We ran PBEsol with a finer k-mesh on r2SCAN+rVV10 geometries on a polar Pca2_1 Hf₀.₅Zr₀.₅O₂(001) slab between the Ti faces of two TiN(111) electrodes shorted together (8 cation planes thick, ordered alloy, rock-salt TiN strained to the film, abrupt single-domain model, polarization relative to cubic fluorite, W in place of the metal of the electrode's first plane at the top interface, polarized away from the top interface) (remark: the same calculation in HSE06 missed its lab check; the film became distorted at an interface) and found that its Φn (P pointing away from the interface) is 1.12 eV, its φBn at the interface where P points from the film into the electrode is 0.29 eV, its hole barrier height for polarization directed away from the interface is 2.89 eV and its EF − EV at the interface that the polarisation points towards is 3.71 eV.